r2SCAN+rVV10 predicts that a freestanding (100)-oriented monoclinic HfO$_{2}$ (P21/c) thin film with a thickness of 6 cation layers (with 1 H2O taken up on each face per 27 Å² cell) (remark: not checked against measurements) has an average bond distance in metal layer 1 counting inward from the surface (mean of top and bottom) of 2.103 Å, an average bond distance in metal layer 2 counting inward from the surface (mean of top and bottom) of 2.123 Å and an average bond distance in metal layer 3 counting inward from the surface (mean of top and bottom) of 2.125 Å.